Simulation summary

| compound | symmetry | method | result |
|---|---|---|---|
| PtNiSi₂ | Pmn2₁ | PET-OMAD-S (machine-learned potential) | volume 13.4 A^3/atom |
| TiSiC₂ | P3m1 | SCAN | electronic DOS in a window of about ±0.4 eV centered on the Fermi energy 0.408 states/eV per atom |